Computed values

## orthorhombic lanthanum orthotantalate, -3.6% biaxial strain parallel to (010)
RS-DDH+SOC results
calculated VBM–CBM gap: 5.63 eV

## orthorhombic NbVO5 (space group Ama2), +3.6% biaxial strain parallel to (001)
PBEsol+DMFT results
calculated VBM–CBM gap: 3.01 eV

## orthorhombic CoAu2CuSn2 (space group Immm)
HSE06 results
remark: not the ground state
calculated VBM–CBM gap: 0.00 eV

## ZnReO3 (space group R-3), on the lattice of ZnMnO3
evGW@r²SCAN results
remark: doubtful
calculated VBM–CBM gap: 0.46 eV

## cubic W6PtAl (space group Pm-3), constrained to the Nb6PtAl lattice
optPBE-vdW results
calculated VBM–CBM gap: 0.00 eV

## cubic BaAsO3 (space group Fm-3m)
DD-PBE0 results
calculated VBM–CBM gap: 1.45 eV

## R-niobia (space group C2/m), under uniaxial strain of -2% in the [010] direction
DD-r²SCANH results
calculated VBM–CBM gap: 4.56 eV
observed: unstrained Nb2O5 (amorphous): band gap 3.4 eV

## hexagonal HfCu2 (space group P6/mmm), +2.25% biaxial strain parallel to (0001)
HSEsol results
calculated VBM–CBM gap: 0.00 eV